Calculated properties

Crystal, Symmetry, Case, experimental value, Theory, Remark, Result
SnZnSc2O6, P-6m2, -, -, hybrid DFT (HSE06), -, theoretical smallest direct gap 1.812 eV
NiCo3Fe4, Cmmm, strained +4.5% in shear between [100] and [010], -, DFT (PBEsol), -, density of states within about 0.2 eV of the Fermi level 1.018 states/eV per atom; spin polarisation near the Fermi level -71.97 %; largest spin moment on one atom 2.688 μB; energy relative to the unstrained cell 8.990 meV/atom; shear stress 5.908 GPa
InBNP, P-6m2, -, -, PBE+D3, without LO-TO splitting, top optical phonon 733 cm-1
PtNi5, Cmmm, -, -, WC, -, density of states within about 0.2 eV of the Fermi level 1.651 states/eV per atom; spin polarisation near the Fermi level -74.39 %; largest spin moment on one atom 0.711 μB
wurtzite AlN, -, "uniaxial [0001] strain of +2%, laterally clamped", "unstrained AlN (2H, P63mc): band gap = 6.2 eV (300 K)", GW (G0W0@LDA), -, theoretical band gap 5.6 eV
YAgCs2Cl6, P4/mmm, -, -, DFT (PBEsol), -, volume 31 Å³/atom
Cd2Ta2O7, Fd-3m, -3% biaxial strain in the (001) plane, -, DFT (PBEsol), -, density 8.569 g/cm³; mean distance to the nearest neighbour 2.025 Å; shortest distance from O to its first shell of neighbours 1.935 Å; longest distance from O to its first shell of neighbours 2.225 Å; strain normal to the (001) plane 2.531 %
Nb2Pd3Se8, Pbam, -, -, DFT (PBEsol), -, theoretical band gap 0.4 eV